First-principles data

formula; symmetry; system; method; lowest optical phonon at the zone centre (negative if imaginary) [cm⁻¹]
ordered Mg₀.₂₅Zn₀.₇₅O; I4̄2m; biaxially strained by +3% in the (100) plane, cell otherwise fixed; PET-OMat-S+D3(BJ) (machine-learned potential); 136.4
indium suboxide; Pn3̄m; -; r2SCAN; -84.90
AlGa₂InAs₄; P4̄m2; uniaxial [100] strain of -3.6%; PET-OMAD-S+D3(BJ) (machine-learned potential); 45.51
zinc metasilicate; Cm; -; SevenNet-l3i5 (machine-learned potential); 63.09